According to r²SCAN, ZrTiMnAl3 (P63mc, hexagonal) has an average energy of a set of vacancies of 2.14 eV. At the r2SCAN+rVV10 level, WSb2O8 (Cmcm) shows an enthalpy of formation of -1.68 eV per atom. At the r2SCAN+rVV10 level, BaAu2O2 (I41/amd, tetragonal) shows a shear modulus of elasticity of 20 GPa and an elastic modulus (E) of 56 GPa. According to HSE, Sr7Ag24BeF48 (P1, triclinic) has a computed minimum direct energy gap of 0.60 eV. At the r²SCAN level, Mg3In4N6 (P-3m1) shows a shear modulus of elasticity of 50 GPa and an elastic modulus (E) of 133 GPa. At the RPBE level, the (111) face of Sc2Pd6Be (Fm-3m, cubic) shows a RPBE-calculated carbon adsorption energy ΔE_C* of 3.71 eV, a RPBE adsorption energy of CH3 of 0.93 eV and a ΔE_C* − ΔE_CH3* from RPBE of 2.78 eV. At the r²SCAN level, CsCu5AuP2 (P4/nmm, tetragonal) shows an enthalpy of formation of -0.23 eV per atom. At the r²SCAN level, the (20-21) face of TiAs (P63/mmc, hexagonal) shows an E_surf of 1.25 J m⁻².